Calculated properties

| compound | case | method | remark | result |
|---|---|---|---|---|
| the reaction AlBrI3* → AlBrI2* + I* on Al-terminated γ-TiAl(110) | - | r2SCAN+rVV10//rev-vdW-DF2 | this method puts whole depositions too far uphill; the slab's lower magnetic state isn't used | reaction energy (each species adsorbed separately) -0.69 eV |
| amorphous InGaZnO4 of low density (5.24 g/cm³) | O atom (neighbours Ga at 1.88 Å (which has 4 O), Zn at 1.92 Å (4 O), Ga at 1.94 Å (4 O), Ga at 2.34 Å (5 O); 2.44 Å from the defect) at an O vacancy holding two H (charge +1; as two H on metals; the missing O was bonded to 2 In and 2 Zn; nearest metals In at 2.0 Å, In at 2.2 Å, Zn at 2.2 Å, Zn at 2.3 Å and Ga at 3.4 Å) | r2SCAN | a learned potential made the glass; this form is never the stable one in HSE06 | net s spin on the atom (in its PAW sphere) 0.003 electrons; net p spin on the atom (in its PAW sphere) 0.081 electrons |
| O-site N dopant in amorphous InGaZnO (In/Ga/Zn = 1/3/2) | where the host O had bonds of 1.89 Å to Ga and 1.99, 1.99 and 2.00 Å to Zn, Fermi level at the bottom of the conduction band, with respect to 1/2 N₂ and 1/2 O₂ | DD-PBE0 | a learned potential made the glass; not checked against measurements, and a related check on crystals missed; one site in one model | formation energy (charge +1) 6.27 eV; formation energy (charge -1) 3.43 eV |
| the gas-phase reaction Sc(tfac)3 → Sc(tfac)2 + tfac | tfac: trifluoroacetylacetonato | a collision-limit estimate on ωB97M(2)//PBE0-D3(BJ) | not checked against measurements; the functionals disagree widely | log10 of an upper bound on the high-pressure rate constant in s⁻¹ (200 °C) -33.4; log10 of an upper bound on the high-pressure rate constant in s⁻¹ (300 °C) -23.9; log10 of an upper bound on the high-pressure rate constant in s⁻¹ (400 °C) -17.2 |